{"formula": "clean monoclinic HfO2(-111) surface", "case": "one impact of a neutral 35 eV Ar atom, incidence along the surface normal, impact parameter 0.80 Å with respect to O at 1.2 Å depth and 1.59 Å with respect to Hf at 1.2 Å depth, surface temperature 0 K, depth counted downward from the top host atom", "xc": "r2SCAN molecular dynamics", "remark": "one trajectory, not a mean", "depth of the incident particle at 40.1 fs [angstrom]": 0.83, "depth of the incident particle at 79.4 fs [angstrom]": 1.05, "depth of the incident particle at 119.8 fs [angstrom]": 0.04, "depth of the incident particle at 175.9 fs [angstrom]": -1.83, "depth of the incident particle at 211.9 fs [angstrom]": -3.06}
{"formula": "W(100) without adsorbates", "case": "one impact of a neutral 25 eV He atom, incidence: normal, impact parameters: 1.08 Å (first-layer W) and 1.44 Å (W, 1.5 Å deep), slab temperature: 0 K, depth origin: topmost host atom, positive downward", "xc": "r2SCAN molecular dynamics", "remark": "one trajectory, not a mean", "depth of the incident particle at 39.8 fs [angstrom]": -3.15}
{"formula": "rearranged configuration of F- and NH-bearing amorphous Si3N4", "case": "one impact of a neutral 25 eV Ar atom, incident along the normal, aimed at a point 0.1 Å from the highest Si atom, on a line that passes 0.69 Å from F 0.6 Å above the top and 0.10 Å from Si 0.8 Å below the top, slab at 0 K, depths below the host's highest atom, negative above it", "xc": "r2SCAN molecular dynamics", "remark": "one trajectory, not a mean; a learned potential made the glass", "depth of the incident particle at 64.7 fs [angstrom]": -0.47, "depth of the incident particle at 102.2 fs [angstrom]": -1.04, "depth of the incident particle at 118.7 fs [angstrom]": -1.39, "depth of the incident particle at 135.2 fs [angstrom]": -1.76, "depth of the incident particle at 167.8 fs [angstrom]": -2.50}
{"formula": "(0001) surface of graphite", "case": "one impact of a neutral 5 eV Ar atom, angle to normal: 60°, impact parameters: 1.79 Å and 1.37 Å (two top-layer C atoms), slab temperature: 0 K, depth origin: topmost host atom, positive downward", "xc": "r2SCAN molecular dynamics", "remark": "one trajectory, not a mean", "depth of the incident particle at 1.3 fs [angstrom]": -3.42, "depth of the incident particle at 15.6 fs [angstrom]": -3.07, "depth of the incident particle at 28.6 fs [angstrom]": -2.76, "depth of the incident particle at 41.6 fs [angstrom]": -2.49, "depth of the incident particle at 57.2 fs [angstrom]": -2.29, "depth of the incident particle at 59.8 fs [angstrom]": -2.27}